Simulation summary

Calculations on triclinic BaSi7P10 (001) (P1, triclinic) (outermost layer half a layer of P, subsurface P and Ba and, on the other side, outermost layer half a layer of P, subsurface Si) with DFT (r2SCAN) yield a mean surface energy of 0.77 J/m² and a mean tensile surface stress averaged over directions of 0.8 N/m.

With DFT (r2SCAN), we obtain for the (100) surface of Lu3Al5O12 (Ia-3d) (ending in half a plane of LuAl over 2 O) a mean surface energy of 1.96 J/m², a filled surface states above valence top of 1.54 eV, an empty surface states below conduction bottom of 1.41 eV and a mean tensile surface stress averaged over directions of 1.6 N/m.

Calculations on tetragonal AuCuCaSi2 (001) (I-4m2, tetragonal) (outermost layer Ca, subsurface Si and, on the other side, outermost layer Si, subsurface CuAu) with DFT (r2SCAN) yield a mean surface energy of 1.47 J/m² and a mean tensile surface stress averaged over directions of -1.0 N/m.

Calculations on orthorhombic Li4Si2H (021) (Cmmm, orthorhombic) (outermost layer Li, subsurface Li and Si and, on the other side, outermost layer Li, subsurface Si) with DFT (r2SCAN) yield a mean surface energy of 0.75 J/m² and a mean tensile surface stress averaged over directions of 0.1 N/m.

With DFT (r2SCAN), we obtain for the (010) surface of SrLaZn10 (Pmmm) (ending in half a plane of Zn over LaZn3 and, on the other side, ending in half a plane of Zn over SrZn3) a mean surface energy of 1.11 J/m² and a mean tensile surface stress averaged over directions of 0.5 N/m.

Calculations on tetragonal Zn11Sr (101) (I41/amd, tetragonal) (outermost layer 2 Zn, subsurface Zn and, on the other side, outermost layer Sr, subsurface 2 Zn) with DFT (r2SCAN) yield a mean surface energy of 1.13 J/m² and a mean tensile surface stress averaged over directions of 1.1 N/m.

With DFT (r2SCAN), we obtain for rhombohedral CoFe3Si4 (01-12) (R3, rhombohedral) (outermost layer half a layer of Si, subsurface Si, FeSi and Fe and, on the other side, outermost layer half a layer of Si, subsurface FeSi and Co) a mean surface energy of 2.23 J/m² and a mean tensile surface stress averaged over directions of 1.6 N/m.

Calculations on monoclinic Pt2CuCa7O12 (100) (C2, monoclinic) (outermost layer half a layer of O, subsurface half a layer of O and Ca3Cu and, on the other side, outermost layer half a layer of O, subsurface half a layer of O and 2 Ca) with DFT (r2SCAN) yield a mean surface energy of 1.41 J/m², a filled surface states above valence top of 0.20 eV, an empty surface states below conduction bottom of 0.74 eV and a mean tensile surface stress averaged over directions of 0.9 N/m.

Calculations on cubic Al3GaAs4 (100) (P-43m, cubic) (outermost layer Ga (out of GaAl), subsurface 2 As and, on the other side, outermost layer Al (out of GaAl), subsurface 2 As) with DFT (r2SCAN) yield a mean surface energy of 1.08 J/m², an empty surface states below conduction bottom of 0.35 eV and a mean tensile surface stress averaged over directions of -0.1 N/m.

Calculations on orthorhombic Zn3MgY4 (010) (Pmmm, orthorhombic) (outermost layer Y2Zn2, subsurface Y2MgZn and, on the other side, outermost layer Y2MgZn, subsurface Y2Zn2) with DFT (r2SCAN) yield a mean surface energy of 1.06 J/m² and a mean tensile surface stress averaged over directions of 0.9 N/m.

With DFT (r2SCAN), we obtain for the (11-20) surface of Sc3PtAl3Ge2 (P-62m) (ending in Al over 2 Sc and, on the other side, ending in 2 Al over PtGe2) a mean surface energy of 1.29 J/m² and a mean tensile surface stress averaged over directions of 1.1 N/m.

Calculations on tetragonal Al2MgSiN4 (110) (I-42m, tetragonal) (outermost layer MgSiN2, subsurface N and, on the other side, outermost layer N, subsurface 2 Al) with DFT (r2SCAN) yield a mean surface energy of 2.37 J/m², a filled surface states above valence top of 0.60 eV and a mean tensile surface stress averaged over directions of -0.4 N/m.

Calculations on rhombohedral Ti4CN3 (01-15) (R-3m, rhombohedral) (outermost layer half a layer of Ti, subsurface N, Ti, N, Ti and C and, on the other side, outermost layer half a layer of Ti, subsurface N, Ti and C) with DFT (r2SCAN) yield a mean surface energy of 2.10 J/m² and a mean tensile surface stress averaged over directions of 1.9 N/m.

With DFT (r2SCAN), we obtain for tetragonal SnAlZn2Rh4 (101) (P4/mmm, tetragonal) (outermost layer half a layer of Rh, subsurface AlSn, 2 Rh and 2 Zn and, on the other side, outermost layer half a layer of Rh, subsurface 2 Zn, 2 Rh and AlSn) a mean surface energy of 2.13 J/m² and a mean tensile surface stress averaged over directions of 2.0 N/m.

Calculations on tetragonal Ti8GaN4 (110) (I4/m, tetragonal) (outermost layer Ga, subsurface Ti and, on the other side, outermost layer Ti, subsurface N, Ti and Ti) with DFT (r2SCAN) yield a mean surface energy of 2.21 J/m² and a mean tensile surface stress averaged over directions of 1.7 N/m.

With DFT (r2SCAN), we obtain for hexagonal Laves phase Be2W (10-11) (outermost layer WBe, subsurface Be and, on the other side, outermost layer W, subsurface 2 Be) a mean surface energy of 3.65 J/m² and a mean tensile surface stress averaged over directions of 2.6 N/m.